DFT results

crystal & space group & case & theory & result \\
\hline
BaAu2SnSb & I-4m2 & (100) surface, 7.1 Å film & r²SCAN & WF 3.91 eV \\
TaSe$_{2}$ & Cmce & free-standing 2D crystal, N = 2 layers & rVV10 & density of states N(E) averaged over approximately E$_{F}$ ± 0.2 eV 0.853 states/eV per atom \\